DFT results

bare amorphous Al2O3, C atom (in C4H12NSi; bonded to 3 H and Si; one of 2 alike) of reacted SiMe3(NMe2) (split into C4H12NSi (on Al and O) and CH3 (on Al)), coverage 0.90 per nm² | r2SCAN ΔSCF on r2SCAN+rVV10 geometries (remark: not checked against measurements; one small patch, and a learned potential made the glass; other products may be lower) | C 1s core-level shift (CLS) from the C site with 3 H and one Si as nearest neighbors in an isolated DMATMS molecule 0.56 eV | initial-state C 1s binding-energy shift vs. C bound to 3 H and Si in gas-phase (dimethylamino)trimethylsilane (DMATMS) 1.35 eV | final-state component of the C 1s CLS vs C bonded to 3 H and Si in Me3SiNMe2(g) -0.79 eV
amorphous SiO2 on monolayer MoS2, Si atom (bonded to 3 O at 1.65 to 1.66 Å and 1 Si at 2.42 Å; 1.4 Å from the defect's centre; 3.3 Å into the amorphous SiO2 from the interface) at an O vacancy (charge 0; 2.7 Å into the amorphous SiO2 from the interface) in a stack | HSE06 on HSE06+D3(BJ) geometries (remark: one small model of the interface) | IAO partial charge on Si in the ground state 1.33 e
wurtzite GaN (P63mc), Cd on Ga's site next to Mg on Ga's site, charge 0, spin 1, about Cs symmetry, nucleus: Ga with 4 N at 1.90 to 1.95 Å, 3.98 Å from the atom with the most spin, mean of 2 alike | DFT-HSE06 (remark: the isotropic part lacks core polarization) | isotropic hyperfine parameter a(⁶⁹Ga) -46.4 MHz | axial hyperfine coupling constant b of ⁶⁹Ga (with A∥ = a + 2b) 1.15 MHz
amorphous In-Zn oxide (In:Zn = 1:1), Zn atom (bonded to 4 O; 3.83 Å from the defect) at interstitial H (charge -1; as H on metal; nearest metals In at 1.8 Å, In at 1.9 Å, Zn at 2.9 Å, Zn at 3.0 Å and Zn at 3.2 Å) | LAK on r2SCAN geometries (remark: such values missed their lab check; a learned potential made the glass; usually not the lowest form at this charge) | ⁶⁷Zn NQCC (C_Q) 27.4 MHz
polar orthorhombic HfO₂ (space group Pca2_1) with 6.25% of the cations replaced by Mg and 12.5% by Nb, stress-free, one quasi-random Hf26Nb4Mg2O64 cell | r2SCAN+rVV10 | mean strain-clamped static permittivity, electronic plus ionic 23.2 | static dielectric constant along the long a axis at fixed strain 20.5 | ε22^S (static) 24.9 | static dielectric constant along the polar c axis at fixed strain 24.0
Cu substituting for Ni at the NiAl(110)/Ta-terminated WC-type TaN(0001) coincidence interface, one solute atom per 1.51 nm², matched at 13:20 surface cells, rotated by 16.1°, TaN strained by 1.5% and -0.6% | DFT-r2SCAN (remark: not checked against measurements; an idealized interface, with no sites tried inside the TaN) | solute segregation energy to the energetically preferred site from a substitutional site in bulk NiAl (negative if bound) -0.19 eV
Al(iPr-amd)Cl2 adsorbed on Al-terminated Ni2Al3(10-11), iPr-amd: N,N'-diisopropylacetamidinate | rev-vdW-DF2 (remark: some starts fell apart, so it may be short-lived) | d_min(C–Al), adsorbate C to surface Al 2.06 Å | d_min(N–Al), adsorbate N to surface Al 2.08 Å | Al–C bond distance in the adsorbate 2.42 Å | longest C–C bond in the adsorbed species 1.53 Å | maximum Al–N bond distance in the adsorbate 1.93 Å | maximum C–N bond distance in the adsorbate 1.60 Å
zinc-blende gallium arsenide, Sb_Ga, net spin 1 μB at charge +1 and 0 μB at charge 0 | DD-r2SCAN (remark: such values missed their lab check) | Franck–Condon energy EFC in final charge state +1, from the ground-state geometry of initial charge state 0 0.14 eV | HR factor, q = +1, starting at the q = 0 geometry 12 | effective phonon energy at charge +1, +1/0 configuration coordinate 11 meV | Franck–Condon energy EFC in final charge state 0, from the ground-state geometry of initial charge state +1 0.13 eV | HR factor, q = 0, starting at the q = +1 geometry 10 | effective phonon energy at charge 0, +1/0 configuration coordinate 11 meV